| crystal | space group | theory | calculated Eg (direct) [eV] |
|---|---|---|---|
| AlInSe3 | #9 | DD-r²SCANH | 2.626 |